aqueous [Cu(C$_2$F$_3$O$_2$)(H$_2$O)$_5$]⁺ ion, octahedral, doublet, ligand bound by 1 carboxyl O; ligand, in any protonation state: trifluoroacetate / B3LYP-D4/C-PCM with 12 explicit outer waters / mean length of the Cu–O bonds to the ligand's carboxyl donors: 2.022 Å / mean Cu–O(H2O) bond length: 2.178 Å / hydrogen-bond number N$_{HB}$ (donor: solute, acceptor: outer waters): 9 / number of H-bonds accepted from outer-shell waters: 5